Computed values

- SnCu6O8 (space group Fm-3m): DFT (r2SCAN) rate of change of the top mode's frequency with pressure 5.9 cm-1/GPa, Grüneisen constant of the highest-frequency vibration 1.51, minimum of −∂ln ω_i/∂ln V over modes with ω_i ≥ 50 cm-1 -1.4, volumetric elastic modulus 151 GPa
- Ti6Ge5 (space group Ibam): DFT (r2SCAN) rate of change of the top mode's frequency with pressure 4.3 cm-1/GPa, Grüneisen constant of the highest-frequency vibration 1.57, minimum of −∂ln ω_i/∂ln V over modes with ω_i ≥ 50 cm-1 0.7, volumetric elastic modulus 138 GPa
- Ag2Ba (space group P6/mmm): DFT (r2SCAN) rate of change of the top mode's frequency with pressure 5.1 cm-1/GPa, Grüneisen constant of the highest-frequency vibration 1.40, minimum of −∂ln ω_i/∂ln V over modes with ω_i ≥ 50 cm-1 0.8, volumetric elastic modulus 34 GPa
- TaZr5Si4 (space group P4/m): DFT (r2SCAN) rate of change of the top mode's frequency with pressure 4.7 cm-1/GPa, Grüneisen constant of the highest-frequency vibration 1.67, minimum of −∂ln ω_i/∂ln V over modes with ω_i ≥ 50 cm-1 1.0, volumetric elastic modulus 148 GPa